DFT results

Compound & Space group & Case & Theory & Remark & Result \\
\hline
CuMoNbTi & F-43m & biaxially strained by +0.5% in the (001) plane & HSE06 hybrid DFT & without LO-TO splitting & top zone-centre optical mode 239 1/cm \\
ordered In0.25Ga0.75N & Pm & - & DFT-LDA & - & V/N 12.3 Å³/atom \\